[B2GP-PLYP-D3(BJ)//ωB97X-D3(BJ)] electron-induced loss of a singly charged oxygen cation from gas-phase NbO2Cl leaving neutral NbOCl and 2 free electrons (remark: not checked against measurements): thermochemical threshold at 0 K = 20.57 eV
[transition-state theory on r2SCAN+rVV10] clean Cu(111) surface, tetrakis(dimethylamido)hafnium adsorbed on a full inhibitor layer of iodoethane (bound by EtI → C2H5* + I*; 2.7 per nm²), slab cell with a surface area of 1.48 nm² (remark: not checked against measurements; with estimated vibrations): kB T² d ln k_des/dT for molecular desorption at 250 °C = 0.63 eV, log10 A (s⁻¹), molecular desorption, 250 °C = 19.1, base-10 logarithm of the rate constant for desorption of the intact molecule in s⁻¹ at 150 °C = 11.5, base-10 logarithm of the rate constant for desorption of the intact molecule in s⁻¹ at 250 °C = 13.0
[RPBE on r2SCAN geometries] NiAl (space group Pm-3m), Rh on Al's site (remark: not checked against measurements): heat of solution of rhodium (references: bulk Rh and bulk Al) = 1.12 eV
[r2SCAN with HSE06 band edges] ferroelectric orthorhombic zirconium(IV) oxide, As at an interstitial site (remark: a lower state may be missing; the host's gap may be too narrow): transition level ε(+3/+1) measured from the VBM = 3.08 eV, transition level ε(+3/+1) measured down from the CBM = 2.41 eV